Calculations on AlCa₂NaS₄ in No. 121 with HSE (remark: doubtful: it relaxed to a cell whose proportions differ from the given one's by over 8%) yield a compression modulus of 28 GPa.
With GGA-PBEsol, we obtain for InMg₂SbN₄ in No. 31 a compression modulus of 126 GPa.
With MACE-MPA-0 (machine-learned potential), we obtain for AgLi₂NaI₄ in No. 121 a compression modulus of 15 GPa.
Calculations on Al₂ZnSc₃ in No. 123 with HSEsol yield a compression modulus of 86 GPa.